DFT results

Calculations on rhombohedral ordered RhAsTe0.25Se0.75 (space group R3, No. 146) with HSE06 yield an E_f of -0.77 eV per atom. Calculations on a Bi atom occupying a Zr lattice site (site 1 of 2) in orthorhombic O8SiTiZr2 (space group Cmm2, No. 35) (1 in 8) with HSE06 yield a calculated largest energy gap near the Fermi level of 1.530 eV, a calculated gap between the highest occupied and lowest unoccupied levels of 0.909 eV, a net μ_spin per cell of 1 μ_B and a largest atomic spin magnetic moment of 0.175 μ_B. Calculations on In substituting for Ga (next to 2 N) in Ga3NAs2 (space group C2221) (1 in 12) with GGA-PBEsol (remark: doubtful: it relaxed to a cell whose proportions differ from the given one's by over 8%) yield a substitutional energy of 0.50 eV. With r²SCAN, we obtain for a neutral Y vacancy in Y2AuZn7 (space group P-4m2) (30-atom cell, from the pure elements) a ΔE_f of 3.62 eV. With HSE06, we obtain for the (10-10) face of trigonal Fe5Sn intermetallic (space group P-3m1, No. 164) (10.6 Å film) a calculated E_g of 0.00 eV. With r²SCAN, we obtain for Pd12InSb3 (space group P4/mmm) a lattice parameter along the a axis of 4.018 Å and a lattice parameter c of 16.03 Å. Calculations on hexagonal GeSc2Te (space group P63/mmc, No. 194) with LDA yield an electronic density of states near the Fermi level (within about 0.2 eV) of 0.223 states/eV per atom. With HSE06, we obtain for the (11-20) face of zinc metasilicate ilmenite (4.8 Å film) a calculated smallest direct gap of 4.561 eV. With HSE06, we obtain for tetragonal Cl2CuH4O4Pb2 (space group P4mm, No. 99) a calculated largest energy gap near the Fermi level of 3.345 eV, a calculated gap between the highest occupied and lowest unoccupied levels of 3.345 eV and a largest atomic spin magnetic moment of 0.744 μ_B. Calculations on tetragonal Zr5RuCo4 intermetallic (space group P4/mmm, No. 123) with r²SCAN+rVV10 yield a magnetization M of 0.40 μ_B/atom. With GGA-PBEsol, we obtain for the (110) face of cubic cesium mercury fluoride Cs2HgF6 (space group Fm-3m, No. 225) (9.6 Å film) a work function Φ of 7.25 eV. Calculations on orthorhombic NbW intermetallic (space group Amm2, No. 38) with rev-vdW-DF2 (remark: doubtful: it includes the strain energy of another functional's geometry) yield an E_f of -0.03 eV per atom.